rev-vdW-DF2 predicts that an ordered monolayer of the phosphonic acid C8H19O3P (R-PO(OH)2 → RPO3H* + ½ H2, R = octyl) on (111) face of bare iridium (5.24 molecules per nm², 1 per cell) (remark: this kind of calculation missed its lab check; such changes were mostly too negative) has a coating-induced work function change of -2.76 eV.
BEEF-vdW on rev-vdW-DF2 geometries gives an ordered monolayer of the thiol C12H23F3S (R-SH → RS* + H*, R = 12,12,12-trifluorododecyl, H* on a surface anion) on bare monoclinic HfO₂(001) substrate (2.53 molecules per nm², 2 per cell) (remark: this kind of calculation missed its lab check; such changes were mostly too negative; includes a rearrangement of the surface) a coating-induced work function change Δφ from the vacuum level shift under flat-band conditions of -0.21 eV.
rev-vdW-DF2 gives an ordered monolayer of the thiol C6H6S (R-SH → RS* + ½ H2, R = phenyl) on pristine (100) face of TiN (3.2 molecules per nm², 2 per cell) (remark: this kind of calculation missed its lab check; such changes were mostly too negative) a coating-induced work function change of 1.00 eV.
r2SCAN+rVV10 on rev-vdW-DF2 geometries predicts that an ordered monolayer of the silanetriol C6H7F9O3Si (O-H* + R-Si(OH)3 → O-Si(OH)2R* + H2O, R = 1H,1H,2H,2H-perfluorohexyl) on (101)-oriented α-cristobalite SiO₂ with 4.9 × 10¹⁴ single ≡Si-OH groups per cm² (2.45 molecules per nm², 1 per cell) (remark: this kind of calculation missed its lab check; such changes were mostly too negative; the silanes aren't cross-linked) has a coating-induced work function change Δφ from the vacuum level shift under flat-band conditions of 0.74 eV.